First-principles data

| Crystal | Space group | System | Functional | Result |
|---|---|---|---|---|
| Ag | Fm-3m | (001) surface, 14.2 Å film | SCC-DFTB (tight binding) | density of states within about 0.2 eV of the Fermi energy 0.317 states/eV per atom |
| GeSb2SeTe3 | - | As substituting for Te (next to 3 Sb) in a sheet, 1 in 12 | GGA-PBEsol | a 4.100 Å; distance between the outermost atomic planes 10.78 Å; ⟨d⟩ from the doped site to its 3 NNs 2.723 Å; relative change in area per atom -2.004 % |